Simulation summary

low-cristobalite SiO2(101) (single-silanol coverage: 4.9 nm⁻²), band of the bend of CH bonded to two O (the lower in wavenumber of 2 such; one mode per cell) at the reacting site after the step O-HfCl3* + HCOOH → O-HfCl2(O2CH)* + HCl (earlier: HfCl4 binds at O-H and loses Cl as HCl), cell area 1.6 nm²
functional: DFT-PBEsol
remark: not checked against measurements; another conformer than in r2SCAN+rVV10; the product may have lower forms; rough, from few k-points
infrared intensity (per cell, summed over both in-plane directions): 6.7 km/mol